| Crystal | Symmetry | Case | observed | Method | Formation energy per atom [eV per atom] |
|---|---|---|---|---|---|
| NbSiSeBr7 | C2 | no spin | - | r2SCAN+D4 | -0.92 |
| CsNbO3 | C2/m | - | - | DFT (r2SCAN) | -2.70 |
| PaCoGeH2 | P-6m2 | - | - | r2SCAN+rVV10 | -0.49 |
| AcTh2P2 | I4_1/amd | - | - | DFT (r2SCAN) | -1.22 |
| CsSrI3 | Cmcm | - | - | rev-vdW-DF2 | -1.71 |
| CaVP2Se6 | P-31c | - | - | r2SCAN+rVV10 | -0.79 |
| Co3O4 | Pmma | - | Co3O4 (cubic, Fd-3m): formation enthalpy = -910 kJ/mol, or -1.347 eV/atom (298 K) | DFT (r2SCAN) | -1.28 |
| (PI3)(P3I5)(NH3)2 | P1 | - | - | r2SCAN+D4 | -0.15 |
| PbNi3O6 | C2/m | - | - | DFT (r2SCAN) | -1.06 |
| TaNi6Ga | P4/mmm | - | - | DFT (r2SCAN) | -0.34 |
| GeO2 | C2/m | - | GeO2 (phase not stated): formation enthalpy = -580 kJ/mol (298 K) | hybrid DFT (HSE06) | -1.57 |
| ScTaRe2 | Fm-3m | - | - | DFT (r2SCAN) | -0.21 |